With HSE06 ΔSCF on r2SCAN geometries, we obtain for an O atom (neighbours Zn at 2.07 Å (which has 4 O), In at 2.20 Å (5 O), In at 2.29 Å (5 O), In at 2.36 Å (5 O); 2.4 Å from the defect) at an O vacancy holding one H (charge -1; as H on metal; the missing O was bonded to 3 In; nearest metals In at 1.9 Å, In at 2.0 Å, In at 2.2 Å, Zn at 3.0 Å and In at 3.1 Å) in amorphous InGaZnO4 (remark: not checked against measurements; a learned potential made the glass; it may ionize in a larger cell; metals trap two of the electrons, and in HSE06 such forms are almost never as stable as charge +1; without the cell's charged background, about 0.2 eV higher per unit of positive charge) an EB(O 1s) − ⟨EB(O 1s, defect-free film)⟩ of -0.65 eV.